Formula & System & Functional & Remark & Result \\
\hline
W(110)/amorphous Al2O3/W(110) with an excess of 6.2 O atoms nm⁻² & W atom (bonded to 2 O at 2.02 to 2.20 Å and 7 W at 2.61 to 3.27 Å; in the electrode's outer plane) in a stack & PBEsol ΔSCF on r²SCAN geometries & atoms' shifts narrowly missed their lab check; one small model of the interface; the stack has a lower, rebuilt form & core-level W 4f7/2 binding energy (from the Fermi level, calibrated to one measured line) 31.50 eV; core-level W 4f binding-energy shift (relative to the mean line inside the electrode) 0.34 eV; initial-state part of the W 4f shift (relative to the mean line inside the electrode) 0.41 eV; final-state (screening) part of the W 4f shift (relative to the mean line inside the electrode) -0.07 eV \\
clean (110) surface of tungsten & surface W atom (bonded to 10 W, and to O and C of the adsorbate; 0.1 Å above the adsorbate-free surface's top heavy atom; one of 3 alike) beside reacted tricarbonyl(1,3-cyclohexadiene)ruthenium (split into C8H8O2Ru (on W) and CO (on W)), coverage 0.88 per nm² & PBEsol ΔSCF on r²SCAN+rVV10 geometries & its lab check passed, but had no case like this; other products may be lower & core-level W 4f7/2 binding energy (from the Fermi level, calibrated to one measured line) 31.59 eV; core-level W 4f7/2 binding-energy shift (relative to the substrate's own line) 0.20 eV \\
gaseous tungsten hexafluoride (WF6) & W atom (bonded to 6 F), isolated molecule & r²SCAN ΔSCF on r²SCAN+rVV10 geometries & its lab check passed, but lacked some of these elements; its calibration, in a metal, may not carry over; functionals disagree widely; less sure for a transition metal in a compound & core-level W 4f7/2 binding energy (from the vacuum level, calibrated to one measured line) 45.87 eV \\
bare, unpassivated (10-10) AlN & W atom (in F4W; bonded to 4 F, and to 2 N of the surface) of reacted WF6 (split into F4W (on Al and N) and 2 × F (on Al)), coverage 1.08 per nm² & r²SCAN ΔSCF on r²SCAN+rVV10 geometries & its lab check passed, but had no case like this; its calibration, in a metal, may not carry over; other products may be lower; less sure, as electrons probably drifted into a level that the hole pulls down; less sure for a transition metal in a compound & core-level W 4f7/2 binding energy (from the vacuum level of the adsorbate-free surface, calibrated to one measured line) 40.08 eV \\
monoclinic HfO2(010) between W(110) electrodes & W atom (bonded to 10 W at 2.64 to 3.26 Å and 2 Hf at 3.27 to 3.60 Å; in the electrode's outer plane) in a stack & PBEsol ΔSCF on r²SCAN geometries & atoms' shifts narrowly missed their lab check; one small model of the interface & core-level W 4f7/2 binding energy (from the Fermi level, calibrated to one measured line) 31.08 eV; core-level W 4f binding-energy shift (relative to the mean line inside the electrode) -0.01 eV; initial-state part of the W 4f shift (relative to the mean line inside the electrode) 0.14 eV; final-state (screening) part of the W 4f shift (relative to the mean line inside the electrode) -0.15 eV \\
amorphous SiO2 between W(110) electrodes with 1.8 more O per nm² & W atom (bonded to 3 O at 2.17 to 2.25 Å and 8 W at 2.71 to 3.22 Å; in the electrode's outer plane) in a stack & r²SCAN ΔSCF & atoms' shifts narrowly missed their lab check; one small model of the interface; the stack has a lower, rebuilt form & core-level W 4f7/2 binding energy (from the Fermi level, calibrated to one measured line) 31.71 eV; core-level W 4f binding-energy shift (relative to the mean line inside the electrode) 0.60 eV \\
bare monoclinic WO3(001) & surface W atom (bonded to 6 O; 1.7 Å below the surface's top heavy atom; one of 4 alike) & HSE06 ΔSCF on r²SCAN+rVV10 geometries & its lab check passed, but had no case like this; its calibration, in a metal, may not carry over; less sure, as electrons probably drifted into a level that the hole pulls down; functionals disagree widely; less sure for a transition metal in a compound & core-level W 4f7/2 binding energy (from the vacuum level, calibrated to one measured line) 42.41 eV \\
clean C54 TiSi2(001) surface & W atom (bonded to 6 F, and to 2 Si and Ti of the surface) of intact adsorbed WF6, coverage 0.64 per nm² & r²SCAN ΔSCF on r²SCAN+rVV10 geometries & its lab check passed, but had no case like this; the thin slab distorts; the surface is metastable, as it has a lower form; its calibration, in a metal, may not carry over; at best metastable, as a reacted form is lower; less sure for a transition metal in a compound & core-level W 4f7/2 binding energy (from the Fermi level, calibrated to one measured line) 33.27 eV \\
amorphous InGaZnO4 with 6.9 OH per nm² & W atom (bonded to 6 F, and to O of the surface) of intact adsorbed WF6, coverage 0.86 per nm² & r²SCAN ΔSCF on r²SCAN+rVV10 geometries & its lab check passed, but had no case like this; one small patch, and a learned potential made the glass; the surface is metastable, as it has a lower form; its calibration, in a metal, may not carry over; a bond of the surface opens; less sure, as electrons probably drifted into a level that the hole pulls down; functionals disagree widely; less sure for a transition metal in a compound & core-level W 4f7/2 binding energy (from the vacuum level of the adsorbate-free surface, calibrated to one measured line) 41.61 eV \\
bare, unpassivated (110) NiAl & W atom (in Cl4W; bonded to 4 Cl, and to Ni and Al of the surface) of reacted WCl6 (split into Cl4W (on Al and Ni) and 2 × Cl (on Al and Ni)), coverage 1.08 per nm² & PBEsol ΔSCF on r²SCAN+rVV10 geometries & its lab check passed, but had no case like this; its calibration, in a metal, may not carry over; other products may be lower; less sure for a transition metal in a compound & core-level W 4f7/2 binding energy (from the Fermi level, calibrated to one measured line) 31.92 eV \\
clean (111) surface of rhodium & W atom (in Cl5W; bonded to 5 Cl, and to 3 Rh of the surface) of reacted WCl6 (split into Cl5W (on Rh) and Cl (on Rh)), coverage 1.01 per nm² & PBEsol ΔSCF on r²SCAN+rVV10 geometries & its lab check passed, but had no case like this; its calibration, in a metal, may not carry over; other products may be lower; less sure for a transition metal in a compound & core-level W 4f7/2 binding energy (from the Fermi level, calibrated to one measured line) 32.33 eV \\
O-covered Ir(111) (0.25 ML, fcc sites, 2×2) & W atom (bonded to 5 Cl, and to O of the surface) of intact adsorbed WCl5, coverage 0.98 per nm² & r²SCAN ΔSCF on r²SCAN+rVV10 geometries & its lab check passed, but had no case like this; its calibration, in a metal, may not carry over; a bond of the surface opens; less sure for a transition metal in a compound & core-level W 4f7/2 binding energy (from the Fermi level, calibrated to one measured line) 33.24 eV \\
hydroxylated alpha-phase Al2O3 (0001) with 15.3 × 10¹⁴ bridging OH groups per cm² & W atom (in F5W; bonded to 5 F, and to O of the surface) of the adsorbed product of the step O-H* + WF6 → O-WF5* + HF, coverage 0.73 per nm² & HSE06 ΔSCF on r²SCAN+rVV10 geometries & its lab check passed, but had no case like this; its calibration, in a metal, may not carry over; the product may have lower forms; less sure, as electrons probably drifted into a level that the hole pulls down; functionals disagree widely; less sure for a transition metal in a compound & core-level W 4f7/2 binding energy (from the vacuum level of the adsorbate-free surface, calibrated to one measured line) 42.05 eV \\
β-Si3N4(0001) with 6.0 NH2 and 6.0 NH per nm² & W atom (in F4H2NW; bonded to 4 F and N, and to N of the surface) of the adsorbed product of the step N-WF5* + NH3 → N-WF4(NH2)* + HF (earlier: WF6 binds at N-H and loses F as HF), coverage 0.67 per nm² & r²SCAN ΔSCF on r²SCAN+rVV10 geometries & its lab check passed, but had no case like this; its calibration, in a metal, may not carry over; the product may have lower forms; less sure, as electrons probably drifted into a level that the hole pulls down; functionals disagree widely; less sure for a transition metal in a compound & core-level W 4f7/2 binding energy (from the vacuum level of the adsorbate-free surface, calibrated to one measured line) 38.67 eV \\